{"compound": "Ge₂SiP₄", "space_group": "I4̄2m, no. 121", "system": "(0 0 1) face", "method": "DFT (r2SCAN)", "surface energy [J/m2]": 0.74}
{"compound": "alpha-tetraselenium tetranitride", "system": "(0 0 1) face", "method": "r²SCAN+rVV10", "surface energy [J/m2]": 0.23}
{"compound": "Sn3Se", "space_group": "Pmm2", "system": "(111) surface", "method": "r²SCAN+rVV10", "surface energy [J/m2]": 0.55}
{"compound": "chromium vanadium nitride CrVN₂", "space_group": "P6₃/mmc, no. 194", "system": "(101̄1) face", "method": "DFT (r2SCAN)", "surface energy [J/m2]": 2.76}
{"compound": "iridium silicide Ir₅Si₄", "space_group": "P2₁/m, no. 11", "system": "(1 1 0) face", "method": "DFT (r2SCAN)", "surface energy [J/m2]": 2.01}
{"compound": "calcium aluminum vanadium oxide Ca₅Al₆V₄O₂₄", "space_group": "I4₁22, no. 98", "system": "(0 0 1) face", "method": "DFT (r2SCAN)", "remark": "may be polar", "surface energy [J/m2]": 1.12}
{"compound": "calcium yttrium palladium boride CaYPd₆B", "space_group": "F4̄3m, no. 216", "system": "(1 1 0) face", "method": "DFT (r2SCAN)", "surface energy [J/m2]": 1.59}
{"compound": "scandium titanium carbide ScTi₃C₄", "space_group": "R3̄m, no. 166", "system": "(011̄8) face", "method": "DFT (r2SCAN)", "surface energy [J/m2]": 1.69}
{"compound": "high-pressure orthorhombic tungsten dioxide", "system": "(1 0 1) face", "method": "r²SCAN+U", "surface energy [J/m2]": 1.67}
{"compound": "Rh-Pd-Bi compound RhPd₃Bi₈", "space_group": "R3̄, no. 148", "system": "(022̄1) face", "method": "r²SCAN+rVV10", "surface energy [J/m2]": 0.87}
{"compound": "CsIr₄GaAl₂Ge", "space_group": "P4/nmm, no. 129", "system": "(0 0 1) face", "method": "r²SCAN+rVV10", "surface energy [J/m2]": 0.14}
{"compound": "barium lead selenide Ba₃PbSe₄", "space_group": "Pm3̄m, no. 221", "system": "(1 0 0) face", "method": "r²SCAN+rVV10", "surface energy [J/m2]": 0.38}
{"compound": "Hf2Zr4C4O3", "space_group": "P21/m", "system": "(001) surface", "method": "DFT (PBEsol)", "surface energy [J/m2]": 0.24}
{"compound": "Ta7SnO", "space_group": "I-4m2", "system": "(101) surface", "method": "DFT (r2SCAN)", "surface energy [J/m2]": 1.80}
{"compound": "Zn12AuHf11O36", "space_group": "P1", "system": "(-212) surface", "method": "DFT (r2SCAN)", "surface energy [J/m2]": 1.31}
{"compound": "Pt-Ga compound Pt₂Ga", "space_group": "Fm3̄m, no. 225", "system": "(1 1 1) face", "method": "DFT (r2SCAN)", "surface energy [J/m2]": 1.55}
{"compound": "Cd₃Sb₂O₆", "space_group": "P1̄, no. 2", "system": "(0 1 1̄) face", "method": "DFT (r2SCAN)", "surface energy [J/m2]": 0.30}
{"compound": "manganese niobium nitride MnNb₃₅N₁₈", "space_group": "P1, no. 1", "system": "(1 0 1) face", "method": "DFT (r2SCAN)", "surface energy [J/m2]": 2.55}
{"compound": "Sr-Cu-In compound SrCu₆In₆", "space_group": "Immm, no. 71", "system": "(1 0 0) face", "method": "DFT (r2SCAN)", "surface energy [J/m2]": 0.86}
{"compound": "zirconium dibromide", "space_group": "P1̄, no. 2", "system": "(1 0 1) face", "method": "r²SCAN+rVV10", "surface energy [J/m2]": 0.22}
{"compound": "CuZn2GaTe4", "space_group": "P2221", "system": "(010) surface", "method": "DFT (r2SCAN)", "surface energy [J/m2]": 0.41}
{"compound": "Sr2Cu2ZnO2Te2", "space_group": "I4/mmm", "system": "(116) surface", "method": "DFT (r2SCAN)", "surface energy [J/m2]": 0.57}
{"compound": "Cu₁₆Mg₇PtSi₈Se₂₄S₈", "space_group": "Cm, no. 8", "system": "(1 1 1̄) face", "method": "DFT (r2SCAN)", "surface energy [J/m2]": 0.47}
{"compound": "SrNdAlGeO₆", "space_group": "P4/n, no. 85", "system": "(1 0 2) face", "method": "DFT (r2SCAN)", "surface energy [J/m2]": 1.43}